K2Cu (P6/mmm) by PBEsol -> frequency of the lowest Γ-point optical mode (negative values denote imaginary frequencies) -52.83 cm^-1
C8H8Br4 (#14), +2.25% (001) biaxial strain by TPSSh -> theoretical minimum direct band gap 4.348 eV
TiNi4Al5 (#123), +1% (001) biaxial strain by r²SCAN -> mean atomic volume 12.7 Å³/atom
Li6PSe5Cl (F-43m) by HSE06 -> mean atomic volume 23.9 Å³/atom